Simulation summary

r2SCAN run on Mo substituting for Sc at the Σ5 (210)[001] symmetric tilt grain boundary in L12 Al3Sc, substituting on the most compressed Sc site, one solute atom per 1.12 nm² (remark: not checked against measurements) finished: solute binding energy relative to a substitutional site in bulk Al3Sc, negative if bound = -0.42 eV